DFT results

Compound	Symmetry	System	Functional	Density of states within about 0.2 eV of the Fermi level [states/eV per atom]
Cu2 Mg1 Pt1 Sc4(101̄0) slab	R3̄m	6.7 Å thick film	HISS	0.575